DFT-PBE predicts that Li₄AuInPb₂ (space group R3̄m) has an E_form of -0.33 eV atom⁻¹. DFT-PBEsol predicts that Rh3Pt (space group Imm2) has an E_form of 0.06 eV atom⁻¹. optB88-vdW gives CuAu-type GaInP₂ an E_form of -0.30 eV atom⁻¹. PET-OMAD-S (machine-learned potential) predicts that rocksalt AgBr (space group Fm3̄m) (starting from the halite prototype) has an E_form of -0.37 eV atom⁻¹. Experimentally, it has a formation enthalpy of -100.37 kJ/mol (298 K).